We ran HSE03 on Al1 Ga2 O6 Sc1 in Cm (remark: doubtful: it includes the strain energy of another functional's geometry) and found that its energy of mixing from ScGa3O6 and ScAl3O6 in the Cm structure is -8.130 meV/atom.